Calculations on a surface Mo atom (bonded to 10 Mo, and to Cl and Al of the adsorbate; 0.1 Å above the adsorbate-free surface's top heavy atom; one of 2 alike) beside reacted AlMeCl2 (split into CH3Al (on Mo) and 2 × Cl (on Mo)) on bare Mo(110) (coverage 0.89 per nm²) with r2SCAN ΔSCF on r2SCAN+rVV10 geometries (remark: its lab check passed, but had no case like this; other products may be lower) yield a Mo 3d5/2 binding energy (referenced to the Fermi level, calibrated to one measured line) of 227.68 eV, a Mo 3d5/2 binding energy shift relative to the substrate peak of -0.22 eV, an initial-state part of BE(Mo 3d5/2) − BE(substrate Mo 3d5/2) of -0.11 eV and a final-state component of the Mo 3d5/2 CLS (referenced to the substrate line) of -0.11 eV.